r2SCAN run on Sc6Ir5Ga (space group Immm) finished: C44 = 87.2 GPa, C55 = 53.7 GPa, C66 = 87.8 GPa
r2SCAN run on Hf-Ru-Pt-Al compound HfRuPtAl (space group I-4m2, no. 119) finished: C11 = 301 GPa, C12 = 178 GPa, C13 = 155 GPa, C33 = 331 GPa, C44 = 101 GPa, C66 = 156 GPa
r2SCAN run on Sr-Mg-Cu compound Sr2Mg3Cu2 (space group C2/m, no. 12) finished: C46 = 2.9 GPa
r2SCAN run on Sc-Ag-Ga compound Sc3AgGa (space group Cmcm, no. 63) finished: C11 = 141 GPa, C12 = 63.2 GPa, C13 = 36.3 GPa, C22 = 101 GPa, C23 = 62.4 GPa, C33 = 135 GPa
r2SCAN run on Ir4Ga8B (iridium gallium boride) (space group I41/acd, no. 142) finished: C11 = 289 GPa, C12 = 146 GPa, C13 = 123 GPa, C33 = 281 GPa, C44 = 84.6 GPa, C66 = 101 GPa
r2SCAN run on Zr-V-Ga compound ZrV2Ga4 (space group I4/mmm, no. 139) finished: C11 = 244 GPa, C12 = 106 GPa, C13 = 51.5 GPa, C33 = 230 GPa, C44 = 88.0 GPa, C66 = 142 GPa
r2SCAN run on Ho3Pd4Ge4 (holmium palladium germanide) (space group Immm, no. 71) finished: C44 = 62.0 GPa, C55 = 60.2 GPa, C66 = 74.3 GPa
r²SCAN+rVV10 run on Sr4SbPO (space group I4mm, no. 107) finished: C11 = 98.5 GPa, C12 = 26.9 GPa, C13 = 25.6 GPa, C33 = 81.1 GPa, C44 = 29.0 GPa, C66 = 34.4 GPa
r2SCAN run on Sc-Mg-Co compound ScMgCo (space group Cmcm, no. 63) finished: C11 = 98.8 GPa, C12 = 32.5 GPa, C13 = 58.8 GPa, C22 = 84.4 GPa, C23 = 46.8 GPa, C33 = 94.0 GPa
r²SCAN+rVV10 run on Na3Mn4Te6 (sodium manganese telluride) (space group C2/m, no. 12) finished: C44 = 12.0 GPa, C55 = 14.0 GPa, C66 = 8.1 GPa, C15 = 3.5 GPa, C25 = -3.9 GPa, C35 = -0.7 GPa
r2SCAN run on CsZnBP2O8 (space group P-1) finished: C44 = 14.6 GPa, C55 = 18.5 GPa, C66 = 28.0 GPa, C14 = 0.3 GPa, C15 = -5.1 GPa, C16 = 7.4 GPa
r2SCAN run on Mg-Ir-Sn compound Mg2Ir2Sn (space group Immm, no. 71) finished: C11 = 260 GPa, C12 = 128 GPa, C13 = 78.5 GPa, C22 = 318 GPa, C23 = 57.3 GPa, C33 = 114 GPa
r2SCAN run on Mn2Ir6B (space group Fm-3m) finished: C11 = 438 GPa, C12 = 186 GPa, C44 = 126 GPa
r²SCAN+rVV10 run on C22H4F8O2 (space group P-1, no. 2) finished: C11 = 22.8 GPa, C12 = 16.5 GPa, C13 = 13.6 GPa, C22 = 18.3 GPa, C23 = 11.0 GPa, C33 = 54.8 GPa
r²SCAN+rVV10 run on CuGaTeSe (space group Cc) finished: C46 = -0.8 GPa
r2SCAN run on LaMgPdSi2 (lanthanum magnesium palladium silicide) (space group I-4m2, no. 119) finished: C11 = 164 GPa, C12 = 64.8 GPa, C13 = 62.9 GPa, C33 = 176 GPa, C44 = 79.7 GPa, C66 = 61.7 GPa